{"compound": "orthorhombic BaO8SeV2", "space_group": "Pnma, orthorhombic", "method": "r2SCAN", "calculated density [g/cc]": 4.36, "decomposition energy (negative if stable) [meV atom⁻¹]": -7, "cohesive energy per atom [eV per atom]": 5.38}
{"compound": "monoclinic HfO4Zr", "space_group": "P21, monoclinic", "method": "r2SCAN", "calculated density [g/cc]": 7.92, "decomposition energy (negative if stable) [meV atom⁻¹]": 0, "cohesive energy per atom [eV per atom]": 7.67}
{"compound": "trigonal BiCs3O", "space_group": "P31, trigonal", "method": "r2SCAN+rVV10", "calculated density [g/cc]": 5.20, "decomposition energy (negative if stable) [meV atom⁻¹]": 7, "cohesive energy per atom [eV per atom]": 2.55}
{"compound": "rhombohedral AsSn2Te", "space_group": "R3m, rhombohedral", "method": "r2SCAN+rVV10", "calculated density [g/cc]": 6.03, "cohesive energy per atom [eV per atom]": 3.27, "electronic DOS g(E_F) [per eV per atom]": 0.068}
{"compound": "KTlTiO3", "space_group": "P21/m", "method": "r2SCAN", "calculated density [g/cc]": 5.46, "decomposition energy (negative if stable) [meV atom⁻¹]": 28, "cohesive energy per atom [eV per atom]": 5.03}
{"compound": "Ba2Ca13Pt6In3", "space_group": "C2/m", "method": "r2SCAN", "calculated density [g/cc]": 5.52, "decomposition energy (negative if stable) [meV atom⁻¹]": 22, "cohesive energy per atom [eV per atom]": 3.77, "electronic DOS g(E_F) [per eV per atom]": 0.36}
{"compound": "trigonal AsCdLiSSr", "space_group": "P-3m1, trigonal", "method": "r2SCAN+rVV10", "calculated density [g/cc]": 4.51, "decomposition energy (negative if stable) [meV atom⁻¹]": 32, "cohesive energy per atom [eV per atom]": 3.52}
{"compound": "hexagonal N3ScZn3", "space_group": "P63/mmc, hexagonal", "method": "r2SCAN", "calculated density [g/cc]": 5.90, "decomposition energy (negative if stable) [meV atom⁻¹]": -9, "cohesive energy per atom [eV per atom]": 3.91}
{"compound": "orthorhombic As2Ga4O9", "space_group": "Pmna, orthorhombic", "method": "r2SCAN", "calculated density [g/cc]": 5.24, "decomposition energy (negative if stable) [meV atom⁻¹]": 41, "cohesive energy per atom [eV per atom]": 4.62}
{"compound": "hexagonal KPZn", "space_group": "P63/mmc, hexagonal", "method": "r2SCAN+rVV10", "calculated density [g/cc]": 3.16, "decomposition energy (negative if stable) [meV atom⁻¹]": -103, "cohesive energy per atom [eV per atom]": 2.63}
{"compound": "orthorhombic GeSr4Zn2", "space_group": "Pnma, orthorhombic", "method": "r2SCAN", "calculated density [g/cc]": 4.09, "decomposition energy (negative if stable) [meV atom⁻¹]": 22, "cohesive energy per atom [eV per atom]": 2.37, "electronic DOS g(E_F) [per eV per atom]": 0.39}
{"compound": "cubic Al2O12Se3", "space_group": "P213, cubic", "method": "r2SCAN", "calculated density [g/cc]": 3.41, "decomposition energy (negative if stable) [meV atom⁻¹]": 30, "cohesive energy per atom [eV per atom]": 4.24, "observed": "Al2O12Se3 (rhombohedral, R-3): density 3.62 g/cm³ (powder, X-ray density)"}
{"compound": "RbZnP", "space_group": "P63/mmc", "method": "r2SCAN+rVV10", "calculated density [g/cc]": 3.92, "decomposition energy (negative if stable) [meV atom⁻¹]": -88, "cohesive energy per atom [eV per atom]": 2.57}
{"compound": "calcite LuBO3", "space_group": "R-3c", "method": "r2SCAN", "calculated density [g/cc]": 6.89, "cohesive energy per atom [eV per atom]": 7.13, "observed": "LuBO3 (phase not stated): density 6.9 g/cm³"}
{"compound": "zinc blende BP", "space_group": "F-43m, cubic", "method": "r2SCAN", "calculated density [g/cc]": 2.97, "decomposition energy (negative if stable) [meV atom⁻¹]": -294, "cohesive energy per atom [eV per atom]": 5.27, "observed": "density 2.97 g/cm³ (sphalerite, theoretical (X-ray) density), cohesive energy 5.04 eV per atom (heats of formation)"}
{"compound": "orthorhombic CuO3V", "space_group": "Pnma, orthorhombic", "method": "r2SCAN", "calculated density [g/cc]": 4.27, "decomposition energy (negative if stable) [meV atom⁻¹]": 59, "cohesive energy per atom [eV per atom]": 5.28}
{"compound": "rhombohedral Ru3Th", "space_group": "R-3m, rhombohedral", "method": "r2SCAN", "calculated density [g/cc]": 12.46, "decomposition energy (negative if stable) [meV atom⁻¹]": 89, "cohesive energy per atom [eV per atom]": 6.39, "electronic DOS g(E_F) [per eV per atom]": 0.93}
{"compound": "cubic Cu4Si", "space_group": "P213, cubic", "method": "r2SCAN", "calculated density [g/cc]": 8.01, "decomposition energy (negative if stable) [meV atom⁻¹]": -8, "electronic DOS g(E_F) [per eV per atom]": 0.26, "observed": "Cu4Si (phase not stated): density 7.53 g/cm³"}
{"compound": "InAlCl4", "space_group": "P212121", "method": "r2SCAN", "calculated density [g/cc]": 2.54, "decomposition energy (negative if stable) [meV atom⁻¹]": -40, "cohesive energy per atom [eV per atom]": 3.43}
{"compound": "Tl2HfO3", "space_group": "Cmcm", "method": "r2SCAN", "calculated density [g/cc]": 9.41, "decomposition energy (negative if stable) [meV atom⁻¹]": 93, "cohesive energy per atom [eV per atom]": 5.32}
{"compound": "orthorhombic Ni13Ru2Y3", "space_group": "Cmmm, orthorhombic", "method": "r2SCAN", "calculated density [g/cc]": 8.23, "decomposition energy (negative if stable) [meV atom⁻¹]": 38, "cohesive energy per atom [eV per atom]": 4.98, "electronic DOS g(E_F) [per eV per atom]": 0.82}
{"compound": "Ba23YBiTh7S56", "space_group": "Amm2", "method": "r2SCAN+rVV10", "calculated density [g/cc]": 4.64, "decomposition energy (negative if stable) [meV atom⁻¹]": 22, "cohesive energy per atom [eV per atom]": 5.07}
{"compound": "hexagonal SbSe3Ta3", "space_group": "P63/m, hexagonal", "method": "r2SCAN+rVV10", "calculated density [g/cc]": 9.43, "decomposition energy (negative if stable) [meV atom⁻¹]": 96, "cohesive energy per atom [eV per atom]": 5.73, "electronic DOS g(E_F) [per eV per atom]": 0.41}
{"compound": "ZnGeP2", "space_group": "R3m", "method": "r2SCAN+rVV10", "calculated density [g/cc]": 4.18, "decomposition energy (negative if stable) [meV atom⁻¹]": 93, "cohesive energy per atom [eV per atom]": 3.40, "electronic DOS g(E_F) [per eV per atom]": 0.08, "observed": "ZnGeP2 (I-42d): density 4.12 g/cm³ (single crystal)"}
{"compound": "monoclinic Cs2CuTe4V", "space_group": "C2/c, monoclinic", "system": "no spin", "method": "r2SCAN+rVV10", "calculated density [g/cc]": 5.13, "cohesive energy per atom [eV per atom]": 3.33}
{"compound": "Hf3GeO8", "space_group": "P-43m", "method": "r2SCAN", "calculated density [g/cc]": 9.59, "decomposition energy (negative if stable) [meV atom⁻¹]": 13, "cohesive energy per atom [eV per atom]": 7.13}
{"compound": "tetragonal S2Ta5", "space_group": "I4/mmm, tetragonal", "method": "r2SCAN", "calculated density [g/cc]": 13.24, "decomposition energy (negative if stable) [meV atom⁻¹]": 43, "cohesive energy per atom [eV per atom]": 7.12, "electronic DOS g(E_F) [per eV per atom]": 0.44}
{"compound": "monoclinic KNbTe2", "space_group": "Cm, monoclinic", "method": "r2SCAN+rVV10", "calculated density [g/cc]": 5.54, "decomposition energy (negative if stable) [meV atom⁻¹]": 53, "cohesive energy per atom [eV per atom]": 3.95}
{"compound": "rhombohedral Al3FeLa4O12", "space_group": "R-3c, rhombohedral", "method": "r2SCAN+U", "calculated density [g/cc]": 6.53, "decomposition energy (negative if stable) [meV atom⁻¹]": 16}
{"compound": "Ti3Al7", "space_group": "C2/m", "method": "r2SCAN", "calculated density [g/cc]": 3.52, "decomposition energy (negative if stable) [meV atom⁻¹]": 13, "cohesive energy per atom [eV per atom]": 4.37, "electronic DOS g(E_F) [per eV per atom]": 0.47}
{"compound": "triclinic Ba23CuO30Sr6", "space_group": "P1, triclinic", "method": "PBE0", "calculated density [g/cc]": 5.79}
{"compound": "monoclinic MgO5WZn", "space_group": "C2/m, monoclinic", "method": "r2SCAN", "calculated density [g/cc]": 5.21, "decomposition energy (negative if stable) [meV atom⁻¹]": 109, "cohesive energy per atom [eV per atom]": 5.46}